DFT results

r²SCAN+U run on CeCoF₆ (R3̄) finished: theoretical minimum vertical gap between the valence and conduction bands = 1.10 eV
r2SCAN meta-GGA run on VCuSi₂ (P4/nmm) finished: ρ_calc = 5.66 g/cm3, crystal binding energy relative to isolated atoms = 4.80 eV/atom, N(EF) = 0.18 per eV per atom